crystal	space group	case	functional	remark	conduction-band effective mass [m_e]
CH7N7O4	#7	-	HISS	-	5.88
C10H4N2S2	#2	P = 4 GPa	TASK	-	1.82
Pb3STe2	#71	(010) in-plane biaxial strain of +3%	mTASK	doubtful	0.20
cesium lead telluride (Cs2PbTe2)	#72	(001) in-plane biaxial strain of +1.2%	HSE06	doubtful	1.17
Mg7CdS6Se2	#156	-	optB88-vdW	-	0.29
SrBa3Ge2O6	#164	(10-10) in-plane biaxial strain of -1%	PBEsol	-	0.73
potassium barium phosphide (KBaP)	#216	-	PBEsol	-	0.26
Sc2Se2Te	Immm	-0.5% biaxial strain in the (001) plane	SCAN+rVV10	-	0.54
potassium gold gallium fluoride (K2AuGaF6)	#12	-	PBEsol	doubtful	0.93
BiPTe2S4	#1	-	PBEsol	-	1.31
Ca2Ta2O7	Fd-3m	+1% uniaxial strain along [110], other dimensions held	PBEsol	-	0.70
C5H4N2O2	#11	uniaxial strain ε = -2% along [010]	optB88-vdW	doubtful: the result may have an error that comes from the set-up or the analysis	3.31
copper tin molybdenum sulfide (Cu6SnMoS8)	#216	P = 4 GPa	r²SCAN	-	2.30
yttrium lithium oxide (YLiO2)	#194	-	TASK	-	0.60
Rb2TeCl4Br2	#139	keeping the Cs2TeCl4Br2 lattice	vdW-DF3-opt1	-	0.47
BiCu2SbS2Cl4	#38	-	AM05	-	0.43
Cd6S2SeTe3	Cm	-	PBEsol	-	0.05
GaTlZnSe2Te2	#5	-	r²SCAN	-	0.20
Cu2SrSiS4	#112	-	PBEsol	doubtful	0.41
yttrium aluminum nitride (Y6AlN7)	#139	-	r²SCAN	-	0.23
copper zinc titanium selenide (Cu2ZnTiSe4)	#121	-	r²SCAN	-	1.17
Al2NP	Pmma	-	TASK	doubtful: the cells may differ in a second way, such as a distortion that only some of them made, so their differences needn't come from the stated change	0.50
tin tantalum oxide (Sn2Ta2O7)	#12	-	LDA	-	1.36
HgMoO4	I41/a	-	r²SCAN+rVV10	-	0.57